PBEsol, fully quasi-harmonic gives Hf$_2$BN in R3m, No. 160 a PBEsol orientation-averaged coefficient of linear thermal expansion α at 300 K in the full quasiharmonic approximation of 6.1 ×10⁻⁶ K⁻¹.
PBEsol, fully quasi-harmonic gives inverse perovskite Ba$_3$PbO a PBEsol orientation-averaged coefficient of linear thermal expansion α at 300 K in the full quasiharmonic approximation of 18.9 ×10⁻⁶ K⁻¹.